| formula | space group | system | theory | remark | result |
|---|---|---|---|---|---|
| amorphous InGaZnO$_{4}$ generated with a cooling rate of 270 K/ps | - | O atom (neighbours Ga at 1.86 Å (which has 4 O), In at 2.25 Å (6 O), In at 2.32 Å (6 O)), no defects, quench no. 5, restructured to lower energy, spectral broadening 1 eV, energy calibration based on the experimental peak position of ZnO | r2SCAN with half a core hole | not checked against measurements; a learned potential made the glass | peak cross-section of the O K-edge absorption (1st of 3 peaks) 1.27 Mb; peak cross-section of the O K-edge absorption (2nd of 3 peaks) 0.93 Mb; peak cross-section of the O K-edge absorption (3rd of 3 peaks) 0.84 Mb |
| cubic ScAl$_{3}$ | Pm-3m | silicon atoms randomly occupying aluminum lattice sites, 16% of Al sites, equivalent to 12.0 per 100 total lattice sites | r2SCAN on PBEsol geometries | - | rough share of the projected density of states at the Fermi level (on Sc) 61 %; rough share of the projected density of states at the Fermi level (on Al) 29 %; rough share of the projected density of states at the Fermi level (on Si) 10 % |
| amorphous SiO$_{2}$ surface carrying 4.1 × 10¹⁴ OH/cm² | - | band of the symmetric Si-Cl stretch of Cl bonded to Si (one mode per cell) at the reacting site before the step O-SiHCl2* + H2O → O-SiHCl(OH)* + HCl (earlier: SiHCl3 binds at O-H and loses Cl as HCl), simulation cell of 1.5 nm² | DFT (PBEsol) | such values missed their lab check in r2SCAN+rVV10; one small patch, and a learned potential made the glass; less sure, as it couples to atoms that were held | harmonic wavenumber 491 cm-1 |
| monoclinic ZrO$_{2}$ | P2$_{1}$/c | substitutional Mg on the Zr site neighboring substitutional Cl on the O site, charge -1, on the O site with 3 Zr at 2.05 to 2.16 Å, atom: Mg with 5 O at 1.95 to 2.24 Å and 1 Cl at 2.32 Å, part of the defect | HSE06 ΔSCF on r2SCAN geometries | such values missed their lab check, which had only other elements; the frozen core may make Mg's shifts 10 to 20% too large | core-level Mg 2p binding-energy shift (relative to Mg on Zr's site at charge -2) -0.09 eV |
| *CH$_{3}$ decomposition to *CH$_{2}$ + *H over Ir(211) already covered by 8.2 CH$_{3}$/nm² | - | A = 1.09 nm² | rev-vdW-DF2 | not checked against measurements; the layer rearranges into a higher form than its reference, and a lower one may exist | reaction energy (each species adsorbed separately) -0.12 eV |
| adsorbed Mn monomer at a type-B step (triangular microfacet) on Os(0001) | - | - | RPBE | the same calculation in r2SCAN+rVV10 missed its lab check on metal adatoms | adsorption energy at the step's foot, from the free atom (negative if bound) -3.607 eV |
| V_O + 2H defect close to the Al$_{2}$SiO$_{5}$/GaN(0001) interface | - | depth 0.8 Å in a-Al$_{2}$SiO$_{5}$ from interface 1 with the Ga face (0001) of GaN | TASK | one site in one model; shallow levels aren't counted; the passivant doesn't stay bonded at the defect; its depth differs with its charge | stable charge with the Fermi level at the VBM of GaN 4 e; stable charge with the Fermi level at the CBM of GaN 2 e |
| reaction SiH$_{2}$Cl$_{2}$* → SiH$_{2}$Cl* + Cl* on Si-terminated NiSi$_{2}$(111) precovered with 8.7 Cl per nm² | - | A = 1.15 nm² | optB88-vdW//rev-vdW-DF2 | the same calculation in rev-vdW-DF2 missed its lab check on clean surfaces' barriers; the barrier may be too high, as the path starts above the reactants' lowest state; the surface itself rearranges; the layer rearranges into a higher form than its reference, and a lower one may exist | energy of the transition state relative to the gas-phase reactant 2.79 eV |
| beta-Si3N4 | P63/m | C on Si's site next to Ti on Si's site, charge -3, spin 1/2, about C1 symmetry, nucleus: Ti with 4 N at 1.91 to 2.07 Å, part of the defect and with the most spin | PBEsol on HSE06 geometries | - | net spin on the atom (in its Voronoi cell) 0.829 electrons |
| defect complex V_O + 2 Cl near the heterointerface of an amorphous SiO$_{2}$ film on amorphous InGaZnO$_{4}$ | - | at a depth of 1.3 Å in amorphous InGaZnO$_{4}$ from interface 1 | hybrid DFT (HSE06) | one site in one model; a lower structure may be missing; includes a wider rearrangement of the stack; not checked against measurements | passivation reaction energy (negative if exothermic) exchanging atoms with Cl2 molecules (Fermi level at mid-gap of amorphous InGaZnO4) 0.62 eV; passivation reaction energy (negative if exothermic) from 2 HCl, releasing H2 (Fermi level at mid-gap of amorphous InGaZnO4) 2.58 eV |
| clean (100) surface of germanium with p(2×2) ordering of buckled dimers | - | surface Ge atom (bonded to 3 Ge, and to O of the adsorbate; 0.4 Å below the adsorbate-free surface's top heavy atom) beside the adsorbed product of the step H2O → OH* + H* (H2O dissociates at a bond to H), 0.78 nm⁻² coverage | r2SCAN on r2SCAN+rVV10 geometries | the product may have lower forms | Bader charge of Ge (ground state) 0.65 e; Bader charge of Ge (with the core hole, counting its charge) 0.42 e |
| aqueous [Pd(NO3)2(H2O)2] | - | square planar, singlet, ligand bound by 2 O; ligand, in any protonation state: nitrate | ωB97M-V/SMD//B3LYP-D4 with no outer waters | - | intrinsic atomic orbital charge on Pd 1.05 e; mean intrinsic atomic orbital charge per NO3 ligand -0.69 e; mean intrinsic atomic orbital charge per water ligand 0.17 e; intrinsic atomic orbital charge on the most positive H 0.448 e |
| hexagonal HfB$_{2}$ | P6/mmm | substitutional Ag on the Hf site, chemical-potential range limited by precipitation of the pure elements or by vacancies forming spontaneously, without other compounds as competing phases | DFT (r2SCAN) | not checked against measurements; may not be converged with the cell's size | solution energy (Hf-rich, Ag from bulk Ag) 6.08 eV; solution energy (B-rich, Ag from bulk Ag) 2.87 eV |
| cubic MgO | Fm-3m | substitutional Tc on the Mg site, overall spin moment 2 μB when the defect charge is +1, 1 μB when it is 0 | DD-r2SCAN | - | transition level above valence band (+1/0) 5.23 eV; transition level below conduction band (+1/0) 3.39 eV |
| aminated monoclinic HfO$_{2}$(001) (bridging NH$_{2}$: 3.8 nm⁻², bridging OH: 3.8 nm⁻²) | - | Cl atom (in ClF, which has no bond to the surface; bonded to F) of reacted ClF3 (split into ClF (with no bond to the surface) and 2 × F (on Hf)), 0.95 nm⁻² coverage | r2SCAN+rVV10 | the surface is metastable, as it has a lower form; other products may be lower | bond length Cl-F 1.65 Å; height above the adsorbate-free surface's top heavy atom 2.5 Å |
| amorphous ternary oxide containing indium and gallium in a mole ratio of 3 to 1 | - | O atom (bonded to 3 In and 1 Ga; 3.22 Å from the defect) at interstitial H (charge -1; as a hydroxyl; nearest metals Ga at 2.3 Å, In at 2.4 Å, Ga at 2.6 Å, In at 2.6 Å and In at 3.4 Å) | DFT (r2SCAN) | such values missed their lab check; a learned potential made the glass; it may ionize in a larger cell; metals trap two of the electrons, and in HSE06 such forms are almost never as stable as charge +1; the sign means little, as η is near 1 | quadrupole coupling C_Q of ¹⁷O -1.88 MHz; field-gradient asymmetry η 0.95 |
| the aqueous equilibrium [Sn(C3H4N2)(H2O)3]²⁺ + C3H4N2 ⇌ [Sn(C3H4N2)2(H2O)2]²⁺ + H2O | - | ligand, in any protonation state: imidazole | ωB97M-V/SMD//B3LYP-D4 with 12 explicit outer waters | this method missed its lab check; the method's mean absolute error on like measurements is 2.5 log units | log10 of the binding constant at 25 °C 5.3; standard Gibbs energy of reaction at 25 °C -30.1 kJ/mol |
| amorphous mixed oxide of indium, gallium and zinc in the atomic proportions 1:1:2 | - | Zn atom (bonded to 4 O; 3.47 Å from the defect) at an O vacancy holding one H (charge -1; as H on metal; the missing O was bonded to 2 In and 2 Zn; nearest metals Zn at 1.9 Å, In at 2.1 Å, Zn at 2.7 Å, In at 3.0 Å and Ga at 3.2 Å) | LAK on r2SCAN geometries | such values missed their lab check; a learned potential made the glass; metals trap two of the electrons, and in HSE06 such forms are almost never as stable as charge +1 | quadrupole coupling C_Q of ⁶⁷Zn -30.6 MHz |
| short-circuited stack of SrO-terminated SrRuO$_{3}$(001) bottom electrode, tetragonal P4mm BaTiO$_{3}$ (001) film and Al(001) top electrode | - | 17 cation planes thick, ending in TiO2, cubic perovskite SrRuO3 and fcc Al strained to fit the film, abrupt single-domain model, polarized away from the top interface, reached by spontaneous reversal from the opposite polarity, planes counted from the interface that the polarization points away from | r2SCAN+rVV10 | not checked against measurements; an electrode reconstructed | mean cation Bader charge in cation plane 13 2.28 e; mean cation Bader charge in cation plane 14 1.56 e; mean cation Bader charge in cation plane 15 2.29 e; mean cation Bader charge in cation plane 16 1.56 e; mean cation Bader charge in cation plane 17 2.27 e |
| amorphous Ga-Zn oxide (Ga:Zn = 2:1) | - | O atom (neighbours Ga at 1.84 Å (which has 4 O), Ga at 1.87 Å (4 O), Ga at 2.05 Å (5 O), Zn at 2.37 Å (6 O)), defect-free, quenched sample 3, 1 eV broadening, energy scale calibrated to ZnO's measured peak | r2SCAN with a full core hole | not checked against measurements; a learned potential made the glass | peak cross-section of the O K-edge absorption (1st of 2 peaks) 1.17 Mb; peak cross-section of the O K-edge absorption (2nd of 2 peaks) 0.94 Mb |
| interstitial O near the interface of amorphous HfO2 on amorphous In2O3 | - | 2.9 Å into the amorphous In2O3 from interface 2, bonded to 1 Hf + 2 In at charge +1, bonded to 4 In at charge -2 | HISS | one site in one model; the defect moves or rebonds away from this site; a charge may be bound only by the small cell; its depth differs with its charge; the same calculation in HSE06 missed its lab check | effective correlation energy U (charge 0) 1.89 eV |
| ordinary Ge–Ge bond in the vicinity of the interface of nitrided GeO$_{2}$ with (001) germanium | - | 1.1 Å into the Ge from interface 2, at a site bonded to 3 Ge + 1 N | TASK | one site in one model; one charge is only metastable; its rebonding leaves an atom further out short of a bond; the same calculation in HSE06 missed its lab check | transition level above valence band of Ge (+2/+1) -0.14 eV; transition level above valence band of Ge (+1/0) -1.75 eV |
| rhombohedral NbLiO$_{3}$ | R3c | Mg interstitial | DD-RSH-CAM | a lower state may be missing; the guest may have taken a host atom's site; this method missed its lab check | transition level below conduction band (+2/+1) 0.94 eV |
| cubic TiRu | Pm-3m | vacancy-mediated Zn diffusion, substitutional on the Ti site, paired with V_Ti | optB86b-vdW on r2SCAN geometries | not checked against measurements; may not be converged with the cell's size | solute-vacancy binding energy (positive if they attract) -0.36 eV |